ωB97M-V/SMD//B3LYP-D4 predicts that the aqueous Si(NH2)(OH)2-OSiH3 + H3PO4 reaction (Si–O cleavage, silicon oxynitride cluster model) (3 added explicit waters, c(etchant) = 1 mol/L, along the associative path) (remark: this method missed its lab check; no saddle was found, so a constrained structure stands in for it) has an electronic energy of transition state 1 (silicon–oxygen bond formation) referenced to the infinitely separated reactants of -69.7 kJ/mol.